Computed values

With RPBE, we obtain for Mg diffusion along the Σ9 (221)[1-10] STGB in fcc Al (remark: the same calculation in r2SCAN missed its lab check) an energy of the substitutional Mg above the most stable state of Mg there of 0.00 eV, an energy of the pair of substitutional Mg and a vacancy on Al sites above the most stable state of Mg there of 0.06 eV and an energy of the Mg interstitial or interstitialcy above the most stable state of Mg there of 0.58 eV.